{"formula": "thiospinel MgTi2S4", "xc": "r2SCAN", "calculated electronic band gap [eV]": 0.00}
{"formula": "Na2In2B2P4O16(OH)2", "sg": "P21/c", "xc": "r2SCAN", "calculated electronic band gap [eV]": 5.11}
{"formula": "Li2USeS2", "sg": "C2/m", "xc": "HSE06", "calculated electronic band gap [eV]": 2.22}
{"formula": "TbRuAsO", "sg": "P4/nmm", "xc": "HSE06", "remark": "4f levels left out", "calculated electronic band gap [eV]": 0.00}
{"formula": "AgNi(SO4)2", "sg": "P-1", "xc": "HSE06", "calculated electronic band gap [eV]": 1.27}
{"formula": "Na5Pr4Si4O16F", "sg": "I-4", "xc": "HSE06", "remark": "4f levels left out", "calculated electronic band gap [eV]": 6.24}
{"formula": "SrAgP3O9", "sg": "P-1", "xc": "HSE06", "calculated electronic band gap [eV]": 5.07}
{"formula": "BaEuCl2F2", "sg": "P4mm", "xc": "HSE06", "calculated electronic band gap [eV]": 3.18}
{"formula": "Li2CrVO4", "sg": "C2/m", "xc": "r²SCAN+U", "calculated electronic band gap [eV]": 1.15}
{"formula": "C9H6IN", "sg": "P21/c", "xc": "HSE06", "calculated electronic band gap [eV]": 3.19}
{"formula": "Rb2NbS3", "sg": "P-1", "xc": "HSE06", "calculated electronic band gap [eV]": 1.94}
{"formula": "K2Cd3F8", "sg": "C2/m", "xc": "r2SCAN", "calculated electronic band gap [eV]": 4.47}
{"formula": "KLiCN2", "sg": "P2/c", "xc": "HSE06", "calculated electronic band gap [eV]": 4.91}
{"formula": "LuBi3O6", "sg": "R-3", "xc": "GW (G0W0 from r²SCAN)", "calculated electronic band gap [eV]": 3.74}
{"formula": "KTlNiF6", "sg": "P-31c", "xc": "HSE06", "calculated electronic band gap [eV]": 3.97}
{"formula": "In2NbBr4Cl2", "sg": "C2/m", "xc": "HSE06", "calculated electronic band gap [eV]": 1.23}
{"formula": "PdBiAs", "sg": "P213", "xc": "HSE06", "calculated electronic band gap [eV]": 0.00}
{"formula": "Tl3ScF6", "sg": "Fm-3m", "xc": "HSE06", "calculated electronic band gap [eV]": 4.00}
{"formula": "RbLiVCl6", "sg": "P312", "xc": "HSE06", "calculated electronic band gap [eV]": 2.45}
{"formula": "Nb12Sn3Bi", "sg": "Pmmm", "xc": "r2SCAN", "calculated electronic band gap [eV]": 0.00}
{"formula": "Nb4C2PS", "sg": "P-6m2", "xc": "r2SCAN", "calculated electronic band gap [eV]": 0.00}
{"formula": "KTlGa2Cl8", "sg": "R-3", "xc": "HSE06", "calculated electronic band gap [eV]": 6.16}
{"formula": "InSnPo", "sg": "R-3m", "xc": "HSE06", "calculated electronic band gap [eV]": 0.00}
{"formula": "Sc2Ni3RhSi4", "sg": "P-4m2", "xc": "r2SCAN", "calculated electronic band gap [eV]": 0.00}